First-principles data

ZnSnBi2 [I-42d] was studied in HSE06, where its shear modulus (Hill average) equals 20.01 GPa, its Young's modulus (Hill average) equals 51.26 GPa, its elastic constant C11 equals 55.85 GPa, its elastic constant C12 equals 30.51 GPa, its elastic constant C13 equals 30.03 GPa and its elastic constant C33 equals 58.28 GPa.
Cr3N2 [R-3m] (-2.4% uniaxial strain along [1-100]) was studied in MACE-MPA-0 (machine-learned potential), where its volume equals 9 Å³ per atom.
MnFeB2 [Amm2] (+4.5% biaxial strain in the (001) plane) was studied in AM05, where its volume equals 8 Å³ per atom.
Within LC-ωPBE+SOC, K2PdCl3Br [Amm2] is found to have a volume of 31 Å³ per atom.
Within B3LYP, ordered W0.75Mo0.25S1.25Se0.75 [P3m1] (-0.8% uniaxial strain along [11-20]) is found to have a calculated band gap of 1.6 eV.
Within SevenNet-l3i5+D3(BJ) (machine-learned potential), Ba2CaB2Se6 [C2/m] is found to have a shear modulus (Hill average) of 12.47 GPa, a Young's modulus (Hill average) of 33.11 GPa, a highest zone-centre vibration of the computed cell of 727.4 cm⁻¹, a Poisson's ratio (Hill average) of 0.328, a longitudinal speed of sound in a polycrystal of 3.284 km/s and a transverse speed of sound in a polycrystal of 1.661 km/s.
Within GW (G0W0 from r2SCAN), Cs2TlInBr4 [P2/m] is found to have a calculated smallest direct gap of 4.597 eV.
CdHg3TeSSe2 [Amm2] was studied in r2SCAN, where its volume equals 30 Å³ per atom.